Calculated properties

When Ac3InN (Pm-3m) is calculated with GGA-PBEsol, the E$_{f}$ is -0.75 eV/atom. When Y2MgZnPb2 (Immm) (no spin) is calculated with r²SCAN, the average volume per atom is 25.3 A^3/atom. When Ba$_{2}$NI (P$\bar{3}$m1) is calculated with r2SCAN+rVV10, the E$_{f}$ is -1.31 eV/atom. When LaCBr (C2/m) is calculated with r2SCAN+rVV10, the E$_{f}$ is -1.32 eV/atom.